Calculated properties

## F-modified hydroxylated m-HfO2(-111) (2.3 terminal + 2.3 bridging OH/nm², 3.1 OH/nm² replaced by F), recoil ejection of F from the surface, kick along the outward normal to the F atom, which has 2 F-Hf bonds to the surface and lies 0.81 Å below the highest atom, 1.31 nm² cell at 0 K, one trajectory after a recoil of 7.957 eV
r2SCAN molecular dynamics results
E_kin,⊥ of the F atom at 6.11 fs: 7.07 eV
E_kin,⊥ of the F atom at 12.77 fs: 5.69 eV
E_kin,⊥ of the F atom at 18.91 fs: 4.71 eV
E_kin,⊥ of the F atom at 27.07 fs: 3.82 eV
E_kin,⊥ of the F atom at 35.97 fs: 3.19 eV
E_kin,⊥ of the F atom at 44.97 fs: 2.78 eV

## reconstructed a-InGaZnO4 surface with OH, where F has displaced OH at 1.7 per square nanometre, recoil ejection of F from the surface, kick along the outward normal to the F atom, which has 1 F-In bond to the surface and lies 0.55 Å below the highest atom, 1.16 nm² cell at 0 K, one trajectory after a recoil of 5.819 eV
r2SCAN molecular dynamics results
remark: the fragment may still share charge with the slab where its flight was stopped; a learned potential made the glass
E_kin,⊥ of the F atom at 7.16 fs: 5.09 eV
E_kin,⊥ of the F atom at 15.04 fs: 3.95 eV
E_kin,⊥ of the F atom at 22.36 fs: 3.12 eV
E_kin,⊥ of the F atom at 32.86 fs: 2.34 eV
E_kin,⊥ of the F atom at 43.36 fs: 1.90 eV
E_kin,⊥ of the F atom at 55.36 fs: 1.61 eV

## rearranged form of amorphous Al2O3 with F, recoil ejection of F from the surface, kick along the outward normal to the F atom, which has 1 F-Al bond to the surface and is outermost, 1.11 nm² cell at 0 K, one trajectory after a recoil of 8.471 eV
r2SCAN molecular dynamics results
remark: a learned potential made the glass
E_kin,⊥ of the F atom at 6 fs: 6.91 eV
E_kin,⊥ of the F atom at 12.91 fs: 4.84 eV
E_kin,⊥ of the F atom at 19.71 fs: 3.43 eV
E_kin,⊥ of the F atom at 29.48 fs: 2.24 eV
E_kin,⊥ of the F atom at 41.2 fs: 1.54 eV
E_kin,⊥ of the F atom at 54.76 fs: 1.16 eV